Computed values

Within ωB97M-V//ωB97X-D3(BJ), the gas-phase dissociative ionization e⁻ + FeCpCl(CO)2 → FeCpCl(CO)⁺ + CO + 2 e⁻ (remark: not checked against measurements) is found to have a thermochemical onset at 0 K of 8.40 eV.

Within B2GP-PLYP-D3(BJ)//ωB97X-D3(BJ), the gas-phase ion-pair formation e⁻ + RuCpH → RuH⁺ + Cp⁻ + e⁻ (remark: not checked against measurements; a ground state's spin is unsure) is found to have a thermochemical onset at 0 K of 10.43 eV.

the gas-phase dissociative electron attachment e⁻ + SiCl2(OMe) → SiCl(OMe) + Cl⁻ was studied in CCSD(T)//ωB97X-D3(BJ) (remark: not checked against measurements), where its thermochemical onset at 0 K equals -0.89 eV.

Within CCSD(T)//ωB97X-D3(BJ), the formation of the CClBrI⁺/F⁻ ion pair in electron collisions with free CFClBrI molecules (remark: not checked against measurements) is found to have a thermochemical onset at 0 K of 8.76 eV.

Within ωB97M-V//ωB97X-D3(BJ), the gas-phase electron-impact dissociative ionization e + Co(CO)₃ → Co(CO)₂⁺ + CO + 2e (remark: not checked against measurements; unsure, as CCSD(T) disagrees) is found to have a thermochemical onset at 0 K of 7.79 eV.

Within ωB97M-V//ωB97X-D3(BJ), the gas-phase electron–Zr(O)H collision process yielding the ZrO⁺ fragment ion, a neutral H atom and 2 free electrons (remark: not checked against measurements) is found to have a thermochemical onset at 0 K of 9.44 eV.

Within B2GP-PLYP-D3(BJ)//ωB97X-D3(BJ), the gas-phase dissociative electron attachment e⁻ + GaHMe2 → GaHMe + CH3⁻ (remark: not checked against measurements) is found to have a thermochemical onset at 0 K of 3.24 eV.

Within ωB97M-V//ωB97X-D3(BJ), the gas-phase dissociative ionization e⁻ + Zn(acac)2 → Zn(acac)⁺ + acac + 2 e⁻ (acac: acetylacetonato) (remark: not checked against measurements) is found to have a thermochemical onset at 0 K of 11.05 eV.

the gas-phase DEA reaction MoCl₅(OH) + e⁻ → MoCl₄(OH) + Cl⁻ was studied in ωB97M-V//ωB97X-D3(BJ) (remark: not checked against measurements; far from the other functionals), where its thermochemical onset at 0 K equals -2.60 eV.

the gas-phase dissociative electron attachment e⁻ + AlMeI → AlI⁻ + CH3 was studied in r²SCAN-D4//ωB97X-D3(BJ) (remark: not checked against measurements), where its thermochemical onset at 0 K equals 1.01 eV.

the gas-phase ion-pair formation e⁻ + ZnEtPh → ZnPh⁻ + C2H5⁺ + e⁻ was studied in PBE0-D3(BJ)//ωB97X-D3(BJ) (remark: not checked against measurements), where its thermochemical onset at 0 K equals 9.81 eV.

Within CCSD(T)//ωB97X-D3(BJ), the gas-phase DEA reaction AlOI + e⁻ → AlI + O⁻ (remark: not checked against measurements) is found to have a thermochemical onset at 0 K of 3.06 eV.

Within B2GP-PLYP-D3(BJ)//ωB97X-D3(BJ), the gas-phase EI fragmentation pathway (CF₃)₂CHOH + e⁻ → CF₃CH(CF₂)OH + F⁺ + 2e⁻ (parent molecule: hexafluoroisopropanol) (remark: this method's mean absolute error is over its lab check's limit) is found to have a thermochemical onset at 0 K of 22.58 eV.

Within B2GP-PLYP-D3(BJ)//ωB97X-D3(BJ), the gas-phase dissociative electron attachment e⁻ + VS2 → VS⁻ + S (remark: not checked against measurements; spin-contaminated; a ground state's spin is unsure) is found to have a thermochemical onset at 0 K of 3.00 eV.

the gas-phase dissociative electron attachment e⁻ + W(C2H4)(CO)4 → W(C2H4)(CO)3⁻ + CO was studied in ωB97M-V//ωB97X-D3(BJ) (remark: not checked against measurements), where its thermochemical onset at 0 K equals 0.00 eV.

Within r²SCAN-D4//ωB97X-D3(BJ), the gas-phase ion-pair formation e⁻ + Hnacnac → CH3NC(CH3)CHCCH3⁺ (rearranged) + NHMe⁻ + e⁻ (parent molecule: N,N'-dimethyl-2,4-pentanediimine (enamine)) (remark: not checked against measurements) is found to have a thermochemical onset at 0 K of 9.10 eV.

the gas-phase dissociative electron attachment e⁻ + Si(OMe) → Si + OCH3⁻ was studied in r²SCAN-D4//ωB97X-D3(BJ) (remark: not checked against measurements), where its thermochemical onset at 0 K equals 2.98 eV.

Within B2GP-PLYP-D3(BJ)//ωB97X-D3(BJ), formation of rearranged O₂CH⁺ from Pt(O₂CH) by electron impact in the gas phase (other products: Pt + 2e⁻) (remark: not checked against measurements; a ground state's spin is unsure) is found to have a thermochemical onset at 0 K of 10.49 eV.

the gas-phase dissociative ionization e⁻ + SnH3(OSiMe3) → SnH2(OSiMe3) + H⁺ + 2 e⁻ was studied in r²SCAN-D4//ωB97X-D3(BJ) (remark: not checked against measurements), where its thermochemical onset at 0 K equals 16.62 eV.

Within B2GP-PLYP-D3(BJ)//ωB97X-D3(BJ), the gas-phase dissociative electron attachment e⁻ + WCl3(NH2) → WCl2(NH2)⁻ + Cl (remark: not checked against measurements; a ground state's spin is unsure) is found to have a thermochemical onset at 0 K of 2.75 eV.

Within CCSD(T)//ωB97X-D3(BJ), the gas-phase dissociative ionization e⁻ + BMe3(OH2) → BMe3 + H2O⁺ + 2 e⁻ (remark: not checked against measurements) is found to have a thermochemical onset at 0 K of 12.60 eV.

Within B2GP-PLYP-D3(BJ)//ωB97X-D3(BJ), the gas-phase electron-impact dissociative ionization e + TiCl₂(NH₂)₂ → TiCl₂(NH₂)⁺ + NH₂ + 2e (remark: not checked against measurements) is found to have a thermochemical onset at 0 K of 11.45 eV.

the gas-phase dissociative electron attachment e⁻ + InMe2(SiCl3) → InMe(SiCl3)⁻ + CH3 was studied in PBE0-D3(BJ)//ωB97X-D3(BJ) (remark: not checked against measurements), where its thermochemical onset at 0 K equals 0.21 eV.

the gas-phase dissociative ionization e⁻ + SnMe3(CF3) → SnMe3⁺ + CF3 + 2 e⁻ was studied in PBE0-D3(BJ)//ωB97X-D3(BJ) (remark: not checked against measurements), where its thermochemical onset at 0 K equals 9.18 eV.

the gas-phase dissociative ionization e⁻ + SiH3(CF3) → SiH2(CF3) + H⁺ + 2 e⁻ was studied in r²SCAN-D4//ωB97X-D3(BJ) (remark: not checked against measurements), where its thermochemical onset at 0 K equals 17.36 eV.

Within CCSD(T)//ωB97X-D3(BJ), the gas-phase ion-pair formation e⁻ + LiCp → Li⁺ + Cp⁻ + e⁻ (remark: not checked against measurements) is found to have a thermochemical onset at 0 K of 7.26 eV.

Within PBE0-D3(BJ)//ωB97X-D3(BJ), the gas-phase dissociative ionization e⁻ + GaPhCl2 → GaPhCl⁺ + Cl + 2 e⁻ (remark: not checked against measurements) is found to have a thermochemical onset at 0 K of 11.14 eV.

the gas-phase dissociative ionization e⁻ + Ru(CO)3(NMe3) → Ru(CO)2(NMe3) + CO⁺ + 2 e⁻ was studied in PBE0-D3(BJ)//ωB97X-D3(BJ) (remark: not checked against measurements), where its thermochemical onset at 0 K equals 15.78 eV.

the gas-phase negative-ion formation process OsCl + e⁻ → Cl⁻ + Os was studied in PBE0-D3(BJ)//ωB97X-D3(BJ) (remark: not checked against measurements; includes a large, rough spin-orbit shift), where its thermochemical onset at 0 K equals 0.21 eV.

the process GaI(g) + e⁻ → Ga(g) + I⁺(g) + 2e⁻ was studied in B2GP-PLYP-D3(BJ)//ωB97X-D3(BJ) (remark: not checked against measurements), where its thermochemical onset at 0 K equals 13.78 eV.

Within ωB97M-V//ωB97X-D3(BJ), the gas-phase electron-impact dissociative ionization e + BCl(AsH₃) → BCl⁺ + AsH₃ + 2e (remark: not checked against measurements; the neutral has a lower form) is found to have a thermochemical onset at 0 K of 9.96 eV.

the gas-phase electron–HfH₄ collision process yielding the HfH₃⁺ fragment ion, a neutral H atom and 2 free electrons was studied in r²SCAN-D4//ωB97X-D3(BJ) (remark: not checked against measurements), where its thermochemical onset at 0 K equals 10.71 eV.